Q: What does vdW-DF3-opt1 give for Sc2RuAl (Fm-3m)?
A: The atomic volume is 17 Å³ per atom.